Simulation summary

HSE06 (relaxed in HSE06) run on Cl_O defect in a-Ga-Zn-O (Ga/Zn = 2/1), site: O, original coordination: 2 Ga (1.83, 1.84 Å) + 1 Zn (2.02 Å), Fermi level: CBM, reference states: ½Cl2 and ½O2 (remark: a learned potential made the glass; not checked against measurements; one site in one model; includes a lasting rearrangement of the glass) finished: energy of formation for charge state +1 = 2.22 eV, energy of formation for charge state -1 = 2.49 eV